Computed values

Within DFT-r2SCAN, P trapped at a vacancy of Ni in NiSi (space group Pnma) (remark: not checked against measurements; the lowest interstitial has a host atom off its site, which may take a high barrier to reach; in the undisturbed crystal it would dissolve less, bind to vacancies much more strongly and perhaps move faster) is found to have a log10 of the vacancies per host atom needed to trap half of the P (100 °C) of -26.6, a log10 of the vacancies per host atom needed to trap half of the P (400 °C) of -14.8 and a log10 of the vacancies per host atom needed to trap half of the P (800 °C) of -9.3. An ordered monolayer of the carboxylic acid C8H8O2 (R-COOH → RCOO* + H*, R = benzyl, H* on a surface anion) on pristine (10-10) surface of wurtzite ZnO (packing density 2.98 molecules/nm², 1 per supercell) was studied in rev-vdW-DF2 (remark: this kind of calculation missed its lab check; such changes were mostly too negative), where its change in work function on coating (the step in the vacuum level, with no band bending) equals -0.83 eV.